DFT results

Task: estimate the B2GP-PLYP-D3(BJ)//ωB97X-D3(BJ) result for the gas-phase dissociative ionization e⁻ + BHMeCl → BMeCl + H⁺ + 2 e⁻ (remark: not checked against measurements).
Answer: thermodynamic energy threshold E_thr at 0 K 17.94 eV

Task: estimate the PBE0-D3(BJ)//ωB97X-D3(BJ) result for the gas-phase dissociative electron attachment e⁻ + HfH(NMe2)3 → HfH(NMe2)2⁻ + NMe2 (remark: not checked against measurements).
Answer: thermodynamic energy threshold E_thr at 0 K 4.13 eV

Q: What does ωB97M-V//ωB97X-D3(BJ) give for the formation of the TeCl⁺/NCO⁻ ion pair in electron collisions with free TeCl(NCO) molecules (remark: not checked against measurements)?
A: The thermodynamic energy threshold E_thr at 0 K is 7.83 eV.

Task: estimate the B2GP-PLYP-D3(BJ)//ωB97X-D3(BJ) result for the gas-phase ion-pair formation e⁻ + AlMe2(OEt) → AlMe(OEt)⁺ + CH3⁻ + e⁻ (remark: not checked against measurements).
Answer: thermodynamic energy threshold E_thr at 0 K 9.75 eV